First-principles data

| Formula | Symmetry | Theory | RPA-based ideal brittle fracture toughness K_G [MPa √m] |
|---|---|---|---|
| MgO2Ti | P-6m2 | derived from r2SCAN, and from the RPA on the lowest face (on RPBE's orbitals, with r2SCAN's relaxation) | 0.91 |